With SOGGA, we obtain for Pb2Sn6Se5S3 [Cm] a calculated band-gap energy of 0.40 eV.